4H-silicon carbide, Sc-Sc pair (ScSi–ScSi), 4H polytype, charge -1, spin 1/2, on the quasi-cubic site of Si and the quasi-cubic site of Si, about C1 symmetry, nucleus: Sc with 4 C at 2.09 to 2.14 Å, part of the defect, 2.09 Å from the atom with the most spin
functional: PBEsol on HSE06 geometries
remark: transition-metal guests' couplings missed their lab check
isotropic ⁴⁵Sc hyperfine coupling a: -8.33 MHz
axial ⁴⁵Sc hyperfine coupling b (A∥ = a + 2b): 23.7 MHz

monoclinic zirconium dioxide, Sc-N pair (ScZr–NO), charge -1, spin 1/2, on the O site with 4 Zr at a mean 2.21 Å, about C1 symmetry, nucleus: Sc with 6 O at 2.03 to 2.26 Å and 1 N at 2.56 Å, part of the defect, 2.56 Å from the atom with the most spin
functional: PBEsol on HSE06 geometries
remark: transition-metal guests' couplings missed their lab check; this charge is never the stable one
isotropic ⁴⁵Sc hyperfine coupling a: -4.06 MHz
axial ⁴⁵Sc hyperfine coupling b (A∥ = a + 2b): 4.75 MHz

wurtzite aluminum nitride [#186], Zr-Sc pair (ZrAl–ScAl), charge 0, spin 1/2, about C1 symmetry, nucleus: Sc with 4 N at 2.05 to 2.10 Å, part of the defect, 3.02 Å from the atom with the most spin
functional: PBEsol on HSE06 geometries
remark: transition-metal guests' couplings missed their lab check; the orbital term is left out, and may be large
isotropic ⁴⁵Sc hyperfine coupling a: 11.6 MHz
axial ⁴⁵Sc hyperfine coupling b (A∥ = a + 2b): 27.6 MHz

magnesia [#225], Sc-Li pair (ScMg–LiMg), charge +1, spin 1/2, about Cs symmetry, nucleus: Sc with 6 O at 2.06 to 2.13 Å, part of the defect, 3.6 Å from the atom with the most spin
functional: HSE06
remark: transition-metal guests' couplings missed their lab check; HSE06, which gave the structure, may spread the hole too far
isotropic ⁴⁵Sc hyperfine coupling a: -0.71 MHz
axial ⁴⁵Sc hyperfine coupling b (A∥ = a + 2b): 0.30 MHz

monoclinic HfO2 [P21/c], Sc on Hf's site next to Sc on Hf's site, charge -1, spin 1/2, about C1 symmetry, nucleus: Sc with 7 O at 2.06 to 2.33 Å, part of the defect, 2.17 Å from the atom with the most spin
functional: PBEsol on HSE06 geometries
remark: transition-metal guests' couplings missed their lab check; this charge is never the stable one
isotropic ⁴⁵Sc hyperfine coupling a: -9.41 MHz
axial ⁴⁵Sc hyperfine coupling b (A∥ = a + 2b): -0.26 MHz

HfZrO4 [Pc], N on O's site next to Sc on Hf's site, polar orthorhombic phase, Hf and Zr in alternate (001) planes, charge +3, spin 1/2, on the O site with 2 Hf and 1 Zr at a mean 2.11 Å, about C1 symmetry, nucleus: Sc with 6 O at 1.96 to 2.25 Å and 1 N at 2.29 Å, part of the defect, 2.29 Å from the atom with the most spin
functional: DD-PBE0 on HSE06 geometries
remark: transition-metal guests' couplings missed their lab check
isotropic ⁴⁵Sc hyperfine coupling a: -16.5 MHz
axial ⁴⁵Sc hyperfine coupling b (A∥ = a + 2b): 3.26 MHz